crystal, symmetry, system, theory, remark, result, experiment
Mn3Pd4Zn, I4/mmm, -, r²SCAN+rVV10, -, N(E) within ~0.4 eV of E_F 0.290 states/eV per atom; maximum site-projected spin moment 4.239 μB, -
Sr2YS3, "P-3m1, #164", -, optB88-vdW, doubtful: it includes the strain energy of another functional's geometry, formation enthalpy -2.34 eV atom⁻¹, -
Mg3TlInGa3, "C2, #5", -, DFT-PBEsol, -, N(E) within ~0.4 eV of E_F 0.384 states/eV per atom; mixing enthalpy with respect to Immm Mg3In2Ga3 and Immm Mg3Tl2Ga3 3.549 meV atom⁻¹, -
keatite (SiO2), P43212, "neutral Si vacancy (site 2 of 2), 36-atom cell", vdW-DF-C09, -, theoretical maximum bandgap in the neighbourhood of the Fermi energy 4.792 eV; theoretical energy gap between occupied and unoccupied states 0.000 eV, "undoped SiO2 (amorphous, fused silica): band gap 9.0 eV (298 K)"